DFT results

Task: estimate the DFT (PBE) result for iron tetraboride (FeB4) (#58) ((010) biaxial strain, ε = -3%).
Answer: density of states within about 0.2 eV of the Fermi level 0.290 states/eV per atom